First-principles data

HSE gives Ir3Co in Pm-3m (on the lattice of Ir3Rh) (remark: without LO-TO splitting) a highest phonon wavenumber at q = 0 (without LO–TO splitting) of 206 cm-1.
r²SCAN predicts that calcium silver germanide (CaAg₂Ge₂) in I4/mmm (+1% uniaxial strain along [110]) has a DOS near EF (about ±0.2 eV) of 0.282 states/eV per atom, an energy difference ΔE with respect to the unstrained lattice of 0.421 meV atom⁻¹ and a tension-positive uniaxial stress of 0.612 GPa.
BEEF-vdW gives RbCl₂F in P4/mmm a K0 of 17 GPa.
GGA-PBEsol gives ordered TiPdGe₀.₅Si₀.₅ in R3m (remark: doubtful) a static k value of 25.9.
HSEsol predicts that bismuth aluminum oxide (BiAlO₃) in Cm (on the lattice of BiGaO3) has a calculated minimum direct energy gap of 4.070 eV.
MN15 predicts that Ag2Al2Se3Te in C2 (-2% biaxial strain in the (001) plane) has a calculated band gap of 3.56 eV.
HISS predicts that strontium ruthenium phosphide (SrRuP) in P4/nmm has a calculated band gap of 0.00 eV.
AM05 gives La₃Y₂LuSb₃Bi₃ in Cm a DOS near EF (about ±0.4 eV) of 0.191 states/eV per atom.
r²SCAN predicts that intermetallic IrRhIn₂ in Fm-3m has a calculated band gap of 0.00 eV.
rVV10 predicts that ordered ZrSSe₀.₅Te₀.₅ in P3m1 has a K0 of 34 GPa.
GGA-PBEsol gives beryllium cadmium selenide (BeCdSe₂) in Cm (-1.5% biaxial strain in the (010) plane) a frequency of the lowest Γ-point optical mode (negative values denote imaginary frequencies) of 36.54 cm-1, a mean high-frequency relative permittivity of 6.998 and a n_avg (long-wavelength limit, mean over directions) of 2.646.
PET-OMat-S (machine-learned potential) gives ZrTiC2 in P-3m1 a GH of 140.0 GPa, an aggregate Young's modulus Y (VRH) of 349.1 GPa, an elastic constant C11 of 416.5 GPa, an elastic constant C12 of 137.9 GPa, an elastic constant C13 of 153.1 GPa and an elastic constant C33 of 351.5 GPa.
HSE predicts that ordered In₀.₂₅Ga₀.₅Al₀.₂₅As in Amm2 (-2% uniaxial strain along [100]) has an a of 4.011 Å, a cell length b of 8.188 Å, a lattice parameter c of 11.70 Å, a volumetric mass density of 5.022 g/cm³, an average nearest-neighbor distance of 2.473 Å and a min. Ga–1NN distance of 2.443 Å.
GGA-PBEsol predicts that WRuAl in P3112 has a DOS near EF (about ±0.2 eV) of 0.646 states/eV per atom.
MACE-MPA-0 (machine-learned potential) predicts that Au2GaAlSe4 in I-42m (remark: without LO-TO splitting) has a highest phonon wavenumber at q = 0 (without LO–TO splitting) of 318 cm-1.
GGA-PBEsol gives cesium lithium selenide (CsLiSe) in P4/nmm a frequency of the highest optical mode at Γ in the computed cell of 347.5 cm-1.
PET-OMat-S (machine-learned potential) predicts that HfTiCSb in P6₃mc has an average volume per atom of 16.3 Å³/atom.
PET-MAD-S 1.6 (machine-learned potential) predicts that Pd₃PtGeSi₃ in P4mm has an average volume per atom of 14.7 Å³/atom.
MACE-MPA-0 (machine-learned potential) predicts that intermetallic LaZrPd₂ in P4/mmm has a GH of 22.13 GPa, an aggregate Young's modulus Y (VRH) of 60.42 GPa, an elastic constant C11 of 101.2 GPa, an elastic constant C12 of 73.05 GPa, an elastic constant C13 of 54.50 GPa and an elastic constant C33 of 107.5 GPa.
GGA-PBEsol gives titanium nickel germanide (TiNiGe) in P-62m (on the lattice of TiPdGe) (remark: doubtful) a basal-plane ρe-ph at 300 K of 366.9 μΩ·cm, a ρph(300 K) along c of 168.6 μΩ·cm, an EPC constant λ of 0.747 and an electronic MFP λe (T = 300 K) of 2.011 nm.
PET-OMAD-S (machine-learned potential) gives CdZn2SeTe2 in P2 (+2.4% uniaxial strain along [010], other dimensions held) (remark: without LO-TO splitting) a highest phonon wavenumber at q = 0 (without LO–TO splitting) of 191 cm-1.
r²SCAN+D4 gives Al₃NP₂ in P6₃mc (at 5 GPa) an average volume per atom of 16.0 Å³/atom.
TM gives rubidium cadmium bismuth fluoride (RbCdBiF₆) in P312 (remark: doubtful: it includes the strain energy of another functional's geometry) an E_form of -2.46 eV per atom.
r²SCAN gives intermetallic NiCu₃Al₄ in P4/mmm a calculated band gap of 0.00 eV.